Calculated properties

Crystal  Space group  Case  Method  Remark  Result
Cu2In2SSe4Zn  Cm  -  PBEsol  -  cell volume per atom 23.0 Å^3/atom
NiCuF6 (nickel copper fluoride)  R-3  (11-20) surface plane, 12.2 Å film  r²SCAN+rVV10  doubtful: the run may have ended in a false, metastable or unconverged electronic or spin state  magnetic moment per atom 0.37 μ_B/atom
corundum-type O3V2  R-3c  phosphorus-on-oxygen substitution, 1 in 24  r2SCAN  -  average DOS within approximately ±0.4 eV of the Fermi level 0.442 states/eV per atom; spin polarization near the Fermi level 98.26 %; total spin moment per cell 31 μ_B; maximum spin magnetic moment on a single atom 1.694 μ_B
GeO4Zn2  R-3  copper-on-zinc substitution (site 1 of 2), 1 in 12  HSE06  doubtful: it includes the strain energy of another functional's geometry  substitution energy 2.27 eV
BaCuSi (barium copper silicide)  P-6m2  palladium-on-copper substitution, 1 in 12  HSE06  -  average DOS within approximately ±0.4 eV of the Fermi level 0.586 states/eV per atom
Cs4BeP2 (cesium beryllium phosphide)  R-3m  neutral cesium vacancy (11-fold site), 28-atom cell, from the pure elements  LAK  doubtful: it includes the strain energy of another functional's geometry  defect formation energy 1.75 eV
Li-Nb-Rh-In compound LiNbRhIn  F-43m  -  PBEsol  -  GH 71.26 GPa; Young's modulus (Voigt–Reuss–Hill average) 185.0 GPa; second-order elastic constant C11 215.1 GPa; second-order elastic constant C12 121.5 GPa; second-order elastic constant C44 94.49 GPa; isotropic Poisson ratio (VRH) 0.298
WMo10  C2/m  (100) surface, 14.3 Å film  HSE06  -  calculated energy band gap 0.00 eV
Ba2Bi2O7  Imma  Rb substituting for Ba (site 2 of 2), 1 in 8  HSE06  doubtful: it includes the strain energy of another functional's geometry  substitution energy 5.73 eV
MgYPd2  P4/mmm  (110) surface, 4.8 Å film  HSE06  doubtful: it includes the strain energy of another functional's geometry  surface energy 0.98 J m-2
As5Ga5In2P2  P1  cadmium-on-indium substitution (next to 4 As), 1 in 4  HSE06  doubtful: it includes the strain energy of another functional's geometry  substitution energy 1.05 eV
Ti8C3N4  C2/m  neutral N vacancy (site 2 of 3), 30-atom cell  HSE06  -  average DOS within approximately ±0.4 eV of the Fermi level 0.373 states/eV per atom
Mg3Nb6O11 (magnesium niobium oxide)  P-3m1  erbium-on-magnesium substitution (4-fold site), 1 in 6  HSE06  doubtful  total spin moment per cell 2.5 μ_B; maximum spin magnetic moment on a single atom 2.950 μ_B
Au-Cu compound Au3Cu7  P-1  -  HSE06  -  average DOS within approximately ±0.4 eV of the Fermi level 0.222 states/eV per atom
VPd2NiGe2  P-4m2  neutral V vacancy, 24-atom cell  PBEsol  -  average DOS within approximately ±0.4 eV of the Fermi level 0.769 states/eV per atom; spin polarization near the Fermi level 1.69 %; total spin moment per cell 5.497 μ_B; maximum spin magnetic moment on a single atom 1.672 μ_B
(010) S5SeSr6 surface  C2/m  12.7 Å film  r2SCAN  -  ionization energy 4.22 eV
Ti-Cu compound TiCu2  Fd-3m  cobalt-on-copper substitution, 1 in 16  PBEsol  doubtful  average DOS within approximately ±0.4 eV of the Fermi level 1.113 states/eV per atom; spin polarization near the Fermi level 30.70 %; total spin moment per cell 11.13 μ_B; maximum spin magnetic moment on a single atom 1.055 μ_B
Rb2KAt3  P-3m1  -  rev-vdW-DF2  -  calculated energy band gap 2.84 eV
Co2Sb3  R-3c  (10-11) surface, 7.9 Å film  HSE06  -  calculated energy band gap 0.00 eV
Nb-Pd compound Nb2Pd  I4/mcm  (101) surface plane, 9.9 Å film  WC  doubtful: it includes the strain energy of another functional's geometry  surface energy 2.32 J m-2
ZrTaSi (zirconium tantalum silicide)  P4/nmm  neutral tantalum vacancy, 24-atom cell  optPBE-vdW  -  average DOS within approximately ±0.4 eV of the Fermi level 0.591 states/eV per atom
Pb5S5SnTe  P3m1  silver-on-tin substitution, 1 in 4  rVV10  -  average DOS within approximately ±0.4 eV of the Fermi level 0.181 states/eV per atom
4H(a)-Se2Ta  -  sodium-on-tantalum substitution (site 3 of 3), 1 in 12  BEEF-vdW  -  average DOS within approximately ±0.4 eV of the Fermi level 0.586 states/eV per atom
(11-20) Cd3MgS2Se2 surface  R3m  6.3 Å film  AM05  -  CBM depth below vacuum 3.56 eV
Ca-Cu-Ga compound Ca4CuGa  I422  neutral gallium vacancy, 24-atom cell, from the pure elements  HSE06  doubtful: it includes the strain energy of another functional's geometry  defect formation energy 0.97 eV
As4Ga3In3P2  P1  neutral indium on the arsenic site (site 1 of 4), 24-atom cell, from the pure elements  PBEsol  doubtful  defect formation energy 1.68 eV
cubic Ca2Sn  Fm-3m  As substituting for Sn, 1 in 8  r2SCAN  -  length of lattice vector a 7.476 angstrom; avg. dopant–NN distance (8 neighbors) 3.216 angstrom; per-atom volume change ΔV/V0 -2.668 %
Ni3Ge2 (nickel germanide)  R-3m  (0001) surface plane, 12.2 Å film  r2SCAN  -  WF 4.73 eV
PdCuTe4 (palladium copper telluride)  P2/m  -  HSE12s  -  average DOS within approximately ±0.4 eV of the Fermi level 0.453 states/eV per atom
Co-Pt-Ni compound Co4PtNi8  C2/m  (100) surface plane, 11.7 Å film  HSE06  -  average DOS within approximately ±0.2 eV of the Fermi level 0.232 states/eV per atom; spin polarization near the Fermi level -5.76 %; maximum spin magnetic moment on a single atom 2.278 μ_B
Sc2SnN (scandium tin nitride)  R-3m  (11-20) surface plane, 8.2 Å film  optB88-vdW  -  WF 3.49 eV
Co-Cu compound Co4Cu  R-3m  (0001) surface plane, 10.1 Å film  PBEsol  -  magnetic moment per atom 1.32 μ_B/atom